Calculated properties

a-InGaZnO$_4$ at a low density of 4.75 g/cm³, In atom (bonded to 5 O; 3.15 Å from the defect) at an O vacancy holding two H (charge 0; as two H on metals; the missing O was bonded to 2 In, 1 Ga and 1 Zn; nearest metals Zn at 2.0 Å, Ga at 2.4 Å, In at 2.5 Å, In at 2.5 Å and Ga at 3.3 Å)
functional: r2SCAN meta-GGA
remark: not checked against measurements; a learned potential made the glass; with the core hole its sign may differ
initial-state In 1s binding-energy shift (relative to its element's mean in the defect-free film): -0.46 eV
initial-state In 1s binding-energy shift (relative to the same atom without the defect): -0.02 eV

amorphous oxide with a metal composition of In:Ga:Zn = 5:1:6, In atom (with a share of the trapped electrons; neighbours O at 2.03, 2.04, 2.21 and 2.26 Å; nearest metal Zn at 3.10 Å; 2.18 Å from the defect) at an O vacancy (charge 0; the missing O was bonded to 4 In; nearest metals In at 1.5 Å, In at 2.1 Å, In at 2.2 Å, In at 2.6 Å and Zn at 3.7 Å)
functional: r2SCAN meta-GGA
remark: not checked against measurements; a learned potential made the glass; with the core hole its sign may differ
initial-state In 1s binding-energy shift (relative to its element's mean in the defect-free film): 0.46 eV
initial-state In 1s binding-energy shift (relative to the same atom without the defect): 0.39 eV

amorphous oxide with a metal composition of In:Ga:Zn = 2:1:2, In atom (bonded to 6 O; 3.73 Å from the defect) at an O vacancy holding two H (charge 0; as two H on metals; the missing O was bonded to 2 In and 2 Zn; nearest metals In at 2.2 Å, In at 2.2 Å, Zn at 2.6 Å, Zn at 3.1 Å and In at 3.7 Å)
functional: r2SCAN meta-GGA
remark: not checked against measurements; a learned potential made the glass; with the core hole its sign may differ
initial-state In 1s binding-energy shift (relative to its element's mean in the defect-free film): 0.09 eV
initial-state In 1s binding-energy shift (relative to the same atom without the defect): 0.10 eV

amorphous In-Ga-Zn oxide (In:Ga:Zn = 3:1:1), In atom (bonded to 5 O; 3.78 Å from the defect) at an O vacancy holding two H (charge 0; as two H on metals; the missing O was bonded to 2 In and 2 Zn; nearest metals Zn at 1.9 Å, In at 2.2 Å, Zn at 2.5 Å, In at 2.5 Å and Zn at 3.0 Å)
functional: r2SCAN meta-GGA
remark: not checked against measurements; a learned potential made the glass; with the core hole its sign may differ
initial-state In 1s binding-energy shift (relative to its element's mean in the defect-free film): 0.13 eV
initial-state In 1s binding-energy shift (relative to the same atom without the defect): 0.06 eV

amorphous indium gallium oxide with an atomic In:Ga ratio of 3:1, In atom (bonded to 5 O; 3.95 Å from the defect) at an O vacancy (charge 0; the missing O was bonded to 3 In; nearest metals In at 1.7 Å, In at 2.0 Å, In at 2.1 Å, In at 3.7 Å and In at 3.7 Å)
functional: r2SCAN meta-GGA
remark: not checked against measurements; a learned potential made the glass; the structure isn't a minimum in HSE06; it may ionize in a larger cell; with the core hole its sign may differ
initial-state In 1s binding-energy shift (relative to its element's mean in the defect-free film): 0.05 eV
initial-state In 1s binding-energy shift (relative to the same atom without the defect): 0.02 eV

amorphous oxide with a metal composition of In:Ga:Zn = 10:1:1, In atom (bonded to 6 O; 3.69 Å from the defect) at interstitial H (charge -1; as a hydroxyl; nearest metals In at 2.6 Å, Ga at 2.7 Å, In at 2.7 Å, In at 3.1 Å and Zn at 3.2 Å)
functional: r2SCAN meta-GGA
remark: not checked against measurements; a learned potential made the glass; metals trap two of the electrons, and in HSE06 such forms are almost never as stable as charge +1; includes a lasting rearrangement of the glass; without the cell's charged background, about 0.2 eV higher per unit of positive charge; with the core hole its sign may differ
initial-state In 1s binding-energy shift (relative to its element's mean in the defect-free film): 0.08 eV
initial-state In 1s binding-energy shift (relative to the same atom without the defect): 0.11 eV

amorphous oxide with a metal composition of In:Ga:Zn = 4:2:3, In atom (bonded to 6 O; 2.65 Å from the defect) at an O vacancy holding one H (charge -1; as H on metal; the missing O was bonded to 1 In, 1 Ga and 1 Zn; nearest metals Ga at 1.4 Å, In at 1.8 Å, Zn at 2.2 Å, In at 3.2 Å and Zn at 3.3 Å)
functional: r2SCAN meta-GGA
remark: not checked against measurements; a learned potential made the glass; it may ionize in a larger cell; metals trap two of the electrons, and in HSE06 such forms are almost never as stable as charge +1; without the cell's charged background, about 0.2 eV higher per unit of positive charge; with the core hole its sign may differ
initial-state In 1s binding-energy shift (relative to its element's mean in the defect-free film): -0.11 eV
initial-state In 1s binding-energy shift (relative to the same atom without the defect): 0.29 eV

amorphous oxide with a metal composition of In:Ga:Zn = 3:1:2, In atom (bonded to 6 O; to 5 O without the defect; 3.53 Å from the defect) at interstitial H (charge +1; as a hydroxyl; nearest metals Zn at 2.5 Å, Ga at 2.5 Å, In at 2.6 Å, In at 2.8 Å and In at 2.9 Å)
functional: r2SCAN meta-GGA
remark: not checked against measurements; a learned potential made the glass; without the cell's charged background, about 0.2 eV higher per unit of positive charge; with the core hole its sign may differ
initial-state In 1s binding-energy shift (relative to its element's mean in the defect-free film): 0.45 eV
initial-state In 1s binding-energy shift (relative to the same atom without the defect): -0.33 eV

amorphous oxide with a metal composition of In:Ga:Zn = 2:1:1, In atom (bonded to 6 O; 3.66 Å from the defect) at interstitial H (charge +1; as a hydroxyl; nearest metals Zn at 2.4 Å, Ga at 2.5 Å, In at 2.7 Å, Zn at 2.8 Å and Ga at 3.1 Å)
functional: r2SCAN meta-GGA
remark: not checked against measurements; a learned potential made the glass; without the cell's charged background, about 0.2 eV higher per unit of positive charge; with the core hole its sign may differ
initial-state In 1s binding-energy shift (relative to its element's mean in the defect-free film): 0.10 eV
initial-state In 1s binding-energy shift (relative to the same atom without the defect): -0.01 eV

amorphous indium zinc oxide with an atomic In:Zn ratio of 1:1, In atom (bonded to 6 O; 3.88 Å from the defect) at interstitial H (charge -1; as H on metal; nearest metals In at 2.0 Å, In at 2.0 Å, Zn at 2.8 Å, In at 2.9 Å and In at 3.8 Å)
functional: r2SCAN meta-GGA
remark: not checked against measurements; a learned potential made the glass; usually not the lowest form at this charge; without the cell's charged background, about 0.2 eV higher per unit of positive charge; with the core hole its sign may differ
initial-state In 1s binding-energy shift (relative to its element's mean in the defect-free film): -0.24 eV
initial-state In 1s binding-energy shift (relative to the same atom without the defect): 0.03 eV

non-crystalline In$_2$O$_3$, In atom (bonded to 5 O; 2.76 Å from the defect) at an O vacancy holding two H (charge +2; as one H on metal and a hydroxyl; the missing O was bonded to 4 In; nearest metals In at 2.0 Å, In at 2.3 Å, In at 2.4 Å, In at 3.0 Å and In at 3.7 Å)
functional: r2SCAN meta-GGA
remark: not checked against measurements; a learned potential made the glass; without the cell's charged background, about 0.2 eV higher per unit of positive charge; with the core hole its sign may differ
initial-state In 1s binding-energy shift (relative to its element's mean in the defect-free film): 0.40 eV
initial-state In 1s binding-energy shift (relative to the same atom without the defect): 0.13 eV

amorphous oxide with a metal composition of In:Ga:Zn = 4:1:1, In atom (bonded to 6 O; 3.77 Å from the defect) at an O vacancy holding one H (charge +1; as H on metal; the missing O was bonded to 2 In and 2 Ga; nearest metals Ga at 1.8 Å, Ga at 2.0 Å, In at 2.3 Å, In at 2.4 Å and Ga at 3.4 Å)
functional: r2SCAN meta-GGA
remark: not checked against measurements; a learned potential made the glass; without the cell's charged background, about 0.2 eV higher per unit of positive charge; with the core hole its sign may differ
initial-state In 1s binding-energy shift (relative to its element's mean in the defect-free film): -0.02 eV
initial-state In 1s binding-energy shift (relative to the same atom without the defect): 0.07 eV